Computed values

[MS-B86bl] AgHgSBr (Pmma, #51), As at the S position, site fraction 1/8 (remark: doubtful: it includes the strain energy of another functional's geometry): substitution energy E_sub = 0.8 eV
[r2SCAN+D4] BeHg3Te4 (Amm2, #38), Au at the Hg position (site 2 of 2), site fraction 1/12: substitution energy E_sub = 0.6 eV